Calculations on the (111) surface plane of Ba₂OsH₆ (Fm3̄m, #225) (13.8 Å thick) with HSE06 yield a theoretical smallest valence-to-conduction band gap at the same k-point of 2.456 eV.
With r2SCAN, we obtain for ordered Zr₂.₅Ti₁.₅PdAu (Imm2, #44) a DOS near EF (about ±0.4 eV) of 0.681 states/eV per atom, a Voigt–Reuss–Hill shear modulus of 38.45 GPa, a VRH Young's modulus of 105.1 GPa, an E_mix (ref. Zr₄PdAu and Ti₄PdAu, both P4/mmm) of 36.43 meV atom⁻¹, a polycrystalline Poisson's ratio ν (Hill average) of 0.367 and a polycrystalline P-wave velocity of 4.583 km/s.
With HSE06, we obtain for substitutional nickel on the zinc site (Ni_{Zn}) in ilmenite-type zinc metatitanate (R3̄, #148) (12.5% Ni-doped) a lattice constant a of 5.062 Å, a unit-cell edge length c of 13.89 Å, a ⟨d⟩ from the doped site to its 6 NNs of 2.095 Å and a relative change in volume per atom of -0.343 %.
With vdW-DF2, we obtain for substitutional tungsten on the vanadium site (W_{V}) (site 3 of 3) in V₁₀Si₆C (P3̄1m, #162) (substitution level 1/20) (remark: doubtful: it includes the strain energy of another functional's geometry) a substitution energy E_sub of 0.6 eV.
Calculations on a 2D form of ZnBi₂F₁₂ with LDA yield a conduction band minimum below the vacuum level of 8.0 eV.
With r2SCAN+SOC, we obtain for substitutional barium on the cesium site (Ba_{Cs}) in Cs₂NaWF₆ (Fm3̄m, #225) (substitution level 1/6) (remark: doubtful: the average over energy may be far from the value at the Fermi level itself, and can even change the other way) a DOS near EF (about ±0.4 eV) of 0.562 states/eV per atom.
With r2SCAN+D3(BJ), we obtain for NaH₃O₂ (Pbca, #61) an average volume per atom of 8 Å³ per atom.
With HSE03, we obtain for the (100) surface plane of Cs₂IrFCl₅ (I4mm, #107) (7.1 Å thick) (remark: doubtful: this k-mesh is coarse for a metal) a conduction band minimum below the vacuum level of 5.5 eV.
Calculations on the (010) surface of Sc3GaN4 (C2/m) (4.7 Å film) with PBEsol yield an ionization potential of 3.7 eV.
Calculations on Mg₃Ir₂RhIn₃ (P6̄2m, #189) with HSE06 yield a DOS near EF (about ±0.2 eV) of 0.300 states/eV per atom.
With r2SCAN, we obtain for Re substituting for Nb in 1T-NbSe2 (P-3m1) (1 in 9) a DOS near EF (about ±0.4 eV) of 0.388 states/eV per atom.
Calculations on a (100) film of Sr2Pd2Bi3 (about 11 Å thick (on the ordered crystal's own axes)) with r2SCAN yield a DOS near EF (about ±0.2 eV) of 0.281 states/eV per atom.
With r2SCAN+rVV10, we obtain for substitutional selenium on the tellurium site (Se_{Te}) in bismuth oxytelluride (Bi₂O₂Te) (I4/mmm, #139) (substitution level 1/5) a substitution energy E_sub of -0.4 eV.
With PBEsol, we obtain for PdAu2Sn3 (R-3c) a DOS near EF (about ±0.4 eV) of 0.372 states/eV per atom.
Calculations on InAl₂As₃ (P3m1, #156) with r2SCAN yield a lattice constant a of 4.100 Å and a unit-cell edge length c of 20.30 Å.
With HSE06, we obtain for substitutional gold on the platinum site (Au_{Pt}) in Pt₂CuGa (P4/mmm, #123) (12.5% Au-doped) a DOS near EF (about ±0.4 eV) of 0.164 states/eV per atom.
With LDA, we obtain for the (110) surface plane of SrHN (Cmcm, #63) (12.0 Å thick) (remark: doubtful: it includes the strain energy of another functional's geometry) a γ_surf of 0.6 J/m2.
With r2SCAN, we obtain for a neutral missing copper atom (v_{Cu}) in Ca₄IrCu (C2/c, #15) (24 atoms/cell) a DOS near EF (about ±0.4 eV) of 0.550 states/eV per atom.
Calculations on substitutional tellurium on the antimony site (Te_{Sb}) (next to 4 Ga) in Ga₅AlAs₄Sb₂ (P3m1, #156) (substitution level 1/8) with PET-MAD-S 1.6 (machine-learned potential) yield a substitution energy E_sub of -0.2 eV.
With HSE06, we obtain for the (100) surface plane of BaSr₃Sb₂O (I4mm, #107) (9.9 Å thick) a theoretical VBM–CBM gap of 0.7 eV.
With SevenNet-l3i5 (machine-learned potential), we obtain for VFe₄Pt₅ (P4/mmm, #123) a ΔHf of -0.3 eV atom⁻¹.
Calculations on the (110) surface plane of Mg₂ScPd (F4̄3m, #216) (4.7 Å thick) with r2SCAN yield a γ_surf of 1.0 J/m2.
With mBEEF, we obtain for substitutional nickel on the cobalt site (Ni_{Co}) in HfFeCoGa (F4̄3m, #216) (substitution level 1/8) a DOS near EF (about ±0.4 eV) of 0.466 states/eV per atom.
With MS1, we obtain for a neutral missing zinc atom (v_{Zn}) (site 2 of 3) in Sr₅Zn₆ (Cmmm, #65) (Sr-rich limit, 33-atom supercell) (remark: doubtful: it includes the strain energy of another functional's geometry) a formation enthalpy of 0.3 eV.
With PBEsol, we obtain for GaAlSe3 (R3c) (remark: doubtful: the gap is so narrow that the bands may be inverted) a reciprocal of the direction-averaged inverse hole effective mass of 0.453 m0.
With HSE06, we obtain for MgCd₂Zn₃Te₆ (Pm, #6) a lattice constant a of 7.762 Å, a unit cell dimension b of 4.473 Å and a unit-cell edge length c of 11.01 Å.
With r2SCAN, we obtain for NbWCo₆ (Pmm2, #25) a DOS near EF (about ±0.4 eV) of 0.823 states/eV per atom, a degree of spin polarisation around EF of -42.36 % and a maximum spin magnetic moment on a single atom of 1.340 Bohr magnetons.
Calculations on substitutional chlorine on the oxygen site (Cl_{O}) (3-fold site) in CsOsNO₃ (Pnma, #62) (substitution level 1/12) with r2SCAN+D3(BJ)-ATM yield a total magnetic moment per cell of 1 Bohr magnetons and a maximum spin magnetic moment on a single atom of 0.311 Bohr magnetons.
Calculations on ordered PbS₀.₇₅Te₀.₂₅ (Cmmm, #65) with HSE06 yield a theoretical max. energy gap near EF of 0.625 eV and a theoretical HOMO-LUMO gap of 0.625 eV.
With MACE-MPA-0 (machine-learned potential), we obtain for CrPd₄Au₄ (I4/mmm, #139) (remark: not the ground state) a B0 of 137 GPa.
With PBEsol, we obtain for the neutral lithium interstitial (Liᵢ) in BaVAsO₆ (P312, #149) (27 atoms/cell) a total magnetic moment per cell of 0.923 Bohr magnetons and a maximum spin magnetic moment on a single atom of 0.247 Bohr magnetons.
With HSE03+SOC, we obtain for PdPt3Au2Zn2 (I4mm) a DOS near EF (about ±0.4 eV) of 0.311 states/eV per atom.